DFT results

Task: estimate the HSE06+D3 result for a sheet of CuC4N2H4Cl2 in C2/m (1 layer).
Answer: electron affinity 3.85 eV